formula; space group; theory; shear elastic modulus [GPa]; Young modulus [GPa]
Ti2MoReRh2C3; No. 160; r2SCAN; 138; 355